Computed values

When a Cl atom occupying an O lattice site in Li$_{2}$C$_{6}$H$_{4}$O$_{8}$S$_{2}$·2H$_{2}$O [P$\bar{1}$] (lattice site 2i, frac. coords [0.11, 0.86, 0.65]) is calculated with HSE06, the transition level above valence band (+1/0) is 2.21 eV, the transition level below conduction band (+1/0) is 1.97 eV, the transition level above valence band (0/-1) is 2.85 eV and the transition level below conduction band (0/-1) is 1.33 eV.
When Cu$_{3}$NbSeS$_{3}$ (10$\bar{1}$1) [R3m] (top layer half a plane of Cu, then 2 S, from the bulk band edges) is calculated with HSE06, the electron affinity is 2.74 eV.
We ran r²SCAN+rVV10 on the (100) surface of Ba5Fe4S11 [Pmn21] (ending in S over Ba and BaS) and found that its moment within spheres of topmost atoms (Fe) is 3.48 μB.
We ran HSE06 on trithorium tetranitride (10$\bar{1}$1) [R$\bar{3}$m] (top layer N, then Th, from the bulk band edges) and found that its ionization energy is 3.00 eV.